DFT results

| compound | space group | system | functional | remark | result | measured |
|---|---|---|---|---|---|---|
| CsAlS2 | Fd-3m | - | LDA | - | ΔE_f -1.16 eV/atom | - |
| (100)-oriented GaMgN surface | P4/nmm | 6.3 Å thin film | SevenNet-l3i5 (machine-learned potential) | - | surface energy γ 0.74 J m⁻² | - |
| ordered Sn0.1Si0.4Ge0.5 | R3m | - | LDA | - | density of electronic states g(E) within roughly 0.4 eV on either side of the Fermi level 0.061 states/eV per atom | - |
| InMo3Se3 | P63/m | gallium-for-indium substitution (GaIn), 1 in every 4 substituted | RPBE | doubtful: it includes the strain energy of another functional's geometry | substitution energy 0.37 eV | - |
| L12 Fe3Ga | Pm-3m | (111) surface, 4.2 Å film | PBE | - | surface energy γ 1.79 J m⁻² | - |
| (010)-oriented ordered Ga0.75Al0.25As surface | Cm | 6.1 Å thin film | PBE+D3(BJ) | - | IP 5.01 eV | - |
| (10-10)-oriented wurtzite InN surface | - | 15.5 Å thin film | rSCAN | - | theoretical minimum direct band gap 0.283 eV | bulk InN (wurtzite, P63mc): band gap 0.7 eV (298 K, approximate) |
| MoSi2C3 | P3m1 | - | rev-vdW-DF2 | - | density of electronic states g(E) within roughly 0.4 eV on either side of the Fermi level 0.274 states/eV per atom | - |
| chernovite-(Y) (YAsO4) | - | (110)-oriented surface, 5.0 Å thin film | PBEsol | - | surface energy γ 0.85 J m⁻² | - |
| AuS | P63mc | (10-10) surface, 9.9 Å film | LDA | - | electron work function 5.94 eV | - |
| ZnHgCd4Se3Te3 | Cm | - | SevenNet-l3i5 (machine-learned potential) | - | S-wave velocity of the polycrystalline material 1.468 km s⁻¹; Debye temperature derived from elastic moduli 154.6 K | - |
| BiSbS3 | Cm | two-dimensional (2D) nanosheet, 1-layer | PBE+D3(BJ) | - | electron effective mass 0.28 m0 | - |
| (001)-oriented NaCl-type BiHo surface | - | 6.3 Å thin film | WC | - | magnetic moment 1.88 Bohr magnetons per atom | - |
| ordered Mg0.6Zn0.4O | C2/m | neutral antisite magnesium on the zinc sublattice (MgZn), 30 atoms per supercell | PBE+D3(BJ) | - | theoretical widest gap in the density of states around E_F 2.849 eV; theoretical electronic gap between occupied and empty levels 2.849 eV | - |
| MoWS2Se2 | Pm | - | PET-OMAD-S+D3(BJ) (machine-learned potential) | - | average volume per atom 17.6 Å³/atom | - |
| Ag2F | P-3m1 | (10-10) surface, 10.0 Å film | SevenNet-l3i5 (machine-learned potential) | - | surface energy γ 0.62 J m⁻² | - |
| ordered Ta0.5Nb0.5N | Pmm2 | carbon-for-nitrogen substitution (CN) (next to 2 Nb and 4 Ta), x_C = 12.5% | PBEsol | - | lattice parameter a 2.859 angstrom; cell length b 2.942 angstrom; c-axis lattice parameter 5.094 angstrom; doped-site bond distance d_avg, averaged over the 6 nearest neighbours 2.217 angstrom; atomic volume change ΔΩ/Ω_0 0.566 % | - |
| ordered GeTe0.5Se0.5 | R3m | bismuth-for-tellurium substitution (BiTe) (site 2 of 2), 1 in every 8 substituted | PET-OMat-S (machine-learned potential) | - | substitution energy 1.02 eV | - |
| MnFe5 | C2/m | (100) surface, 6.8 Å film | PBEsol | - | surface energy γ 3.16 J m⁻² | - |
| ordered Ge0.5Si0.5C | P3m1 | neutral vacancy on the carbon sublattice (VC) (next to 4 Ge), 32 atoms per supercell | r2SCAN | doubtful | total spin magnetic moment of the cell 0.438 μ_B; maximum atom-resolved spin moment 0.083 μ_B | - |
| VTlO3 | Pbcm | phosphorus-for-oxygen substitution (P_O) (site 3 of 3), 1 in every 24 substituted | r2SCAN | doubtful: it includes the strain energy of another functional's geometry | substitution energy 4.93 eV | - |
| Na2KBN2 | I4/mmm | copper-for-sodium substitution (CuNa), 1 in every 10 substituted | r2SCAN | - | theoretical widest gap in the density of states around E_F 2.282 eV; theoretical electronic gap between occupied and empty levels 2.282 eV | - |
| Sn4Ge3C | P-43m | - | SevenNet-l3i5 (machine-learned potential) | - | average volume per atom 25.7 Å³/atom | - |
| ordered GaAs0.25P0.75 | P-43m | germanium-for-arsenic substitution (GeAs), 1 in every 4 substituted | PET-OMAD-S (machine-learned potential) | - | substitution energy 1.20 eV | - |